{"compound": "InSe(0001) [P63/mmc] covered by tetragonal Gd2BiO2(101)", "method": "r2SCAN+rVV10 with HSE06 band edges", "remark": "this method failed a lab check: a barrier's change between two metals on one substrate; 4f levels left out", "electron barrier [eV]": -0.525, "hole barrier [eV]": 1.65}
{"compound": "monolayer WS2 on NiSi2(111)", "method": "r2SCAN+rVV10 with HSE06 band edges", "remark": "this method failed a lab check: a barrier's change between two contacts, against spectra", "electron barrier [eV]": 0.773, "hole barrier [eV]": 1.29}
{"compound": "ML ZrS2 on a VSe2 electrode", "method": "r2SCAN+rVV10 with HSE06 band edges", "remark": "this method failed a lab check: a barrier's change between two contacts, against spectra", "electron barrier [eV]": 0.340, "hole barrier [eV]": 1.65}
{"compound": "trigonal CaMg2N2(0001) covered by tetragonal NbP(101)", "method": "r2SCAN+rVV10 with HSE06 band edges", "remark": "this method failed a lab check: a barrier's change between two metals on one substrate", "electron barrier [eV]": 1.67, "hole barrier [eV]": 1.64}